When a C_N center (site 5 of 6) in trigonal YSc3Al2N6 (P3m1, #156) (with 5.56% carbon) is calculated with GGA-PBE, the unit-cell edge length a is 3.162 angstrom, the unit cell dimension c is 15.37 angstrom, the avg. dopant–NN distance (6 neighbors) is 2.267 angstrom and the volumetric strain based on volume per atom is 0.664 %. We ran GGA-PBE on trigonal Sn5Si7 (P3m1, #156) and found that its unit-cell edge length a is 4.205 angstrom and its unit cell dimension c is 20.78 angstrom. In the lab, FePt2Ni (P4/mmm) shows a = 3.871, c = 3.635 Å (ferronickelplatinum). When FePt2Ni (P4/mmm) is calculated with LDA (remark: not the ground state), the unit-cell edge length a is 3.781 angstrom and the unit cell dimension c is 3.592 angstrom. We ran r²SCAN on an O_P center (site 2 of 2) in monoclinic ordered NbAs0.25P0.75 (C2, #5) (with 16.7% oxygen) and found that its unit-cell edge length a is 4.704 angstrom, its unit cell dimension b is 11.48 angstrom, its unit cell dimension c is 4.706 angstrom, its avg. dopant–NN distance (6 neighbors) is 2.496 angstrom and its volumetric strain based on volume per atom is -2.830 %. When a Sn_Al center (site 4 of 4) in monoclinic GaAl4As3Sb2 (Cm, #8) (site fraction 1/12) is calculated with GGA-PBE, the unit-cell edge length a is 7.344 angstrom, the unit cell dimension b is 4.237 angstrom, the unit cell dimension c is 17.34 angstrom, the avg. dopant–NN distance (4 neighbors) is 2.788 angstrom and the volumetric strain based on volume per atom is 2.426 %. When CrNbS4 (P-6m2) is calculated with rVV10 (remark: doubtful), the unit-cell edge length a is 3.240 angstrom and the unit cell dimension c is 12.16 angstrom. When a Cl_C center (next to 6 Mo) in hexagonal ordered W0.25Mo0.75C (P63/mmc, #194) (site fraction 1/16) is calculated with r²SCAN, the unit-cell edge length a is 5.888 angstrom, the unit cell dimension c is 5.745 angstrom, the avg. dopant–NN distance (6 neighbors) is 2.398 angstrom and the volumetric strain based on volume per atom is 2.635 %. We ran GGA-PBE on a nanosheet of NaGaO2 and found that its unit-cell edge length a is 3.342 angstrom, its mean nearest-neighbour distance is 1.920 angstrom, its thickness between the outermost atoms is 3.150 angstrom and its average nearest-neighbor distance around Na (CN = 3) is 2.084 angstrom.